Simulation summary

(Mg, Ta) co-doped rutile TiO₂ with 1 Mg and 2 Ta on Ti sites in 16 formula units, T = 0 K, single domain, strain fixed at the zero-stress geometry, most favorable configuration found, SG Cm, ideal rutile cell axes, a ≤ b; LDA (remark: the same calculation in r2SCAN+rVV10 missed its lab check; the rutile cell can't hold a distortion that may lower it; functionals disagree on how polar it is; the cell is polar, so this may be a frozen ferroelectric's response; undoped rutile TiO2 comes out much too soft); lowest principal static k-value 122; intermediate principal value of the static permittivity tensor 157; static dielectric constant κ along the highest-permittivity principal axis 439
the reaction cyclo[CH(O)CHCHCHCH]* + O* → cyclo[CCHCH(O)CHCH]* + OH* on Mo(321); harmonic transition-state theory on optB88-vdW//rev-vdW-DF2 (remark: the same calculation in rev-vdW-DF2 missed its lab check on barriers); common logarithm of the rate constant of the forward reaction in s⁻¹ per site, at 200 °C and unit coverages -1.9; common logarithm of the rate constant of the forward reaction in s⁻¹ per site, at 300 °C and unit coverages 0.7; common logarithm of the rate constant of the forward reaction in s⁻¹ per site, at 400 °C and unit coverages 2.5; log10(k_rev/s⁻¹) at 300 °C, per site at unit coverages 6.0
single Mo atom on freestanding pristine monolayer SnS₂ in the 1T phase; r2SCAN+rVV10 (remark: not checked against measurements; assumes that the spin changes freely); energy barrier for passing through the monolayer from its lowest-energy site 3.69 eV
H-covered Si₀.₅Ge₀.₅(001)-2×1, coherently strained to Si (−2.0% in-plane strain), reaction GeH4(g) + H* → GeH3* + H2(g) (exchange with a surface group; the molecule's Ge atom gives one of its own H atoms to the leaving group, and takes the surface's) at a surface Si atom, lateral cell area of 2.36 nm²; transition-state theory on r2SCAN+rVV10 (remark: not checked against measurements; a lower path may exist; one random arrangement of the alloy); log10 of the rate in s⁻¹ per unoccupied site for gas-phase reactant at 1 Torr crossing the barrier at 400 °C -9.2; log10 of the rate in s⁻¹ per unoccupied site for gas-phase reactant at 1 Torr crossing the barrier at 600 °C -5.9; log10 of the rate in s⁻¹ per unoccupied site for gas-phase reactant at 1 Torr crossing the barrier at 800 °C -3.8; log10 of the rate in s⁻¹ per unoccupied site for gas-phase reactant at 1 Torr crossing the barrier at 1000 °C -2.3
4H-silicon carbide, Pt interstitial (Ptᵢ), total spin moment of 1 μB in the -1 charge state and 0 μB in the -2 charge state; HSE06 (remark: such barriers missed their lab check, and real ones can be far lower); classical electron-capture energy barrier from the crossing of the configuration-coordinate curves, initial charge -1 0.07 eV; activation barrier for capture of an electron at charge -1, Marcus model 0.07 eV
amorphous In-Ga-Zn-O (In:Ga:Zn = 5:1:6), In atom (bonded to 6 O; 3.84 Å from the defect) at an O vacancy (charge 0; the missing O was bonded to 1 In, 1 Ga and 1 Zn; nearest metals Zn at 1.5 Å, Ga at 1.7 Å, In at 2.7 Å, Zn at 3.2 Å and Zn at 3.4 Å); r²SCAN (remark: such values missed their lab check, which had only other elements; a learned potential made the glass; it may ionize in a larger cell); C_Q (e²qQ/h) of ¹¹⁵In 109 MHz; electric field gradient asymmetry parameter 0.68
bare W(110) surface relative to amorphous SiO₂ with 4.1 OH nm⁻², initial uptake of MoOCl4 with no inhibitor, precursor pressure of 10 Pa; transition-state theory on r2SCAN+rVV10 (no better than guessing on published processes) (remark: this method missed its lab check on sticking probabilities; first steps on ideal surfaces, not a film's selectivity; one patch of a glass that a learned potential made; the slab has a lower form; this approach missed its lab check on selectivity; uptake on W(110) may be too high); log10 of the uptake rate ratio of W(110) to SiO₂ at 250 °C 1.2; log10 of the uptake rate ratio of W(110) to SiO₂ at 400 °C 1.8; log10 of the uptake rate ratio of W(110) to SiO₂ at 550 °C 2.3
adsorbate-free cubic-phase TaN(100) with structural distortion, C atom (in C3H10NSi; bonded to 3 H and Si; one of 2 alike) of reacted SiMe3(NHSiMe3) (split into C3H10NSi (on Ta) and C3H9Si (on Ta)), surface coverage 0.65 nm⁻²; RPBE ΔSCF on r2SCAN+rVV10 geometries (remark: not checked against measurements; the thin slab distorts; the surface is metastable, as it has a lower form; the slab is probably too thin, so it may be 0.4 eV off; other products may be lower; the hole is probably overscreened in this small cell; a charge-transfer final state, so the main line may lie higher); core-level C 1s binding-energy shift (relative to C bonded to 3 H and Si in gaseous SiMe3(NHSiMe3), after adding the adsorbate-free surface's work function) -1.20 eV
Cl-loss channel forming TaCl₃(NH₂)⁻ in DEA to gaseous TaCl₄(NH₂); PBE0-D3(BJ)//ωB97X-D3(BJ) (remark: not checked against measurements); Eth (thermochemical, 0 K) 2.69 eV
hydroxylated monoclinic HfO2(-111), with 2.3 terminal OH and 2.3 bridging OH per nm², surface O atom (bonded to 2 H and Hf; donating an H bond to Cl; 0.2 Å above the adsorbate-free surface's top heavy atom) beside intact adsorbed TiCl4, coverage 0.76 per nm²; HSE06 ΔSCF on r2SCAN+rVV10 geometries (remark: its lab check passed, but had no case like this; a bond of the surface opens); O 1s XPS binding energy referred to the vacuum level of the surface before adsorption and calibrated to a single measured peak 539.42 eV; O 1s binding energy shift relative to the substrate peak 4.23 eV
NbRuP (Pnma), r2SCAN structure, axes b < a < c; PBEsol + Boltzmann transport with a constant mean free path (remark: the same calculation in r2SCAN missed its lab check; so anisotropic that a polycrystal's value can lie far from the mean); Hall carrier density at 295 K from the absolute value of the average Hall coefficient 5.11 ×10²² cm⁻³; Hall mobility at 295 K divided by the mean free path in nm 0.313 cm² V⁻¹ s⁻¹
an isolated pair of neutral Be and Sn atoms, lowest electronic state found, classical scattering by the repulsive part of the potential, by centre-of-mass energy; scalar-relativistic MP2 (remark: not checked against measurements); momentum transfer cross-section σmt at a collision energy of 100 eV 2.48 Å²; momentum transfer cross-section σmt at a collision energy of 300 eV 1.35 Å²; momentum transfer cross-section σmt at a collision energy of 1000 eV 0.591 Å²; momentum transfer cross-section σmt at a collision energy of 3000 eV 0.245 Å²
B-Ta2O5 (C2/c), Ge on Ta's site; DD-RSH-CAM (remark: this charge state isn't settled); Ge–O nearest-neighbour bond length for charge +1 1.76 angstrom; displacement of Ge from the lattice site in charge state +1 0.22 angstrom; Ge–O nearest-neighbour bond length for charge 0 1.85 angstrom; displacement of Ge from the lattice site in charge state 0 0.21 angstrom; Ge–O nearest-neighbour bond length for charge -1 1.81 angstrom; displacement of Ge from the lattice site in charge state -1 0.11 angstrom
gaseous OH, name: hydroxyl radical; PBE0-D3(BJ)//ωB97X-D3(BJ) (remark: not checked against measurements); vertical IE 13.07 eV; adiabatic ionization energy 12.96 eV; electron affinity at the fixed neutral geometry 1.58 eV; vertical photodetachment energy of the anion 1.58 eV
elementary step SiF₄* → SiF₃* + F* over the silicon-terminated (021) facet of C49-phase TiSi₂ (axis convention a < c < b); r2SCAN+rVV10//rev-vdW-DF2 (remark: the same calculation in rev-vdW-DF2 missed its lab check; DFT didn't follow the whole path); transition-state energy relative to the adsorbed reactant 0.47 eV; ETS relative to the gas-phase reactant 0.25 eV
unimolecular decomposition of NbO(NH₂)₃(g) to Nb(NH₂)₃(g) and O(g); B2GP-PLYP-D3(BJ)//ωB97X-D3(BJ) (remark: not checked against measurements; a structure keeps a stray imaginary mode); bond cleavage energy at 0 K 8.14 eV